{"formula": "RhAu4", "sg": "Immm", "xc": "MS0", "remark": "doubtful: it includes the strain energy of another functional's geometry", "formation energy per atom [eV atom⁻¹]": 0.11}
{"formula": "SnTiS3Te", "sg": "P3m1", "xc": "RPA@r²SCAN", "formation energy per atom [eV atom⁻¹]": -0.81}
{"formula": "C9H3Cl2NO2S", "sg": "C2/c", "xc": "r²SCAN+D3(BJ)", "formation energy per atom [eV atom⁻¹]": -0.15}
{"formula": "Ta3In2Se6", "sg": "R32", "xc": "HSE06", "formation energy per atom [eV atom⁻¹]": -0.82}
{"formula": "CdSnAsP", "sg": "Ama2", "case": "C2 ordering, 58% unlike pairs", "xc": "SG4", "remark": "doubtful: it includes the strain energy of another functional's geometry", "formation energy per atom [eV atom⁻¹]": -0.03}
{"formula": "Fe7Pd", "sg": "I4/mmm", "xc": "r²SCAN", "formation energy per atom [eV atom⁻¹]": -0.02}
{"formula": "Sc3Ni2Hg", "sg": "P4/mmm", "xc": "r²SCAN", "formation energy per atom [eV atom⁻¹]": -0.49}
{"formula": "In3S4", "sg": "C2/m", "xc": "MACE-MPA-0 (machine-learned potential)", "formation energy per atom [eV atom⁻¹]": -0.49}
{"formula": "InAl4NP4", "sg": "R3m", "xc": "r²SCAN", "formation energy per atom [eV atom⁻¹]": -0.59}
{"formula": "Cs2SiS3", "sg": "C2/m", "xc": "PET-MAD-S 1.6 (machine-learned potential)", "formation energy per atom [eV atom⁻¹]": -1.37}
{"formula": "La4PS7", "sg": "P-4m2", "xc": "GGA-PBEsol", "formation energy per atom [eV atom⁻¹]": -1.80}
{"formula": "C12Cl8N4Se2", "sg": "C2/m", "xc": "rVV10", "formation energy per atom [eV atom⁻¹]": 0.23}
{"formula": "Ca2ReRh3", "sg": "R-3m", "xc": "SevenNet-0 (machine-learned potential)", "formation energy per atom [eV atom⁻¹]": -0.29}
{"formula": "Cu6Fe2GeS8", "sg": "P-4m2", "xc": "MACE-MPA-0 (machine-learned potential)", "remark": "not the ground state", "formation energy per atom [eV atom⁻¹]": -0.33}
{"formula": "ordered Cs1.5Rb0.5Se", "sg": "I-42d", "xc": "r²SCAN", "formation energy per atom [eV atom⁻¹]": -1.28}
{"formula": "Zr6NO", "sg": "R-3", "xc": "r²SCAN", "formation energy per atom [eV atom⁻¹]": -1.29}